[ωB97X-D3(BJ)] gaseous C2F5I⁻, doublet, anion of: pentafluoroiodoethane: least positive Hirshfeld charge on one F atom = -0.12 e, most positive Hirshfeld charge on one F atom = -0.09 e, least positive Hirshfeld charge on one C atom = -0.02 e, most positive Hirshfeld charge on one C atom = 0.15 e, Hirshfeld charge on the I atom = -0.60 e, lowest Hirshfeld spin population on one F atom = 0.00